Computed values

Compound & System & Theory & Volume per cation [Å3] \\
\hline
antipolar orthorhombic Pbca Hf$_{0.75}$Zr$_{0.25}$O$_2$ with an uncompensated oxygen-vacancy concentration of 4.69% of O sites & stress-free, one quasi-random Hf24Zr8O61 cell & r²SCAN+rVV10 & 32.89 \\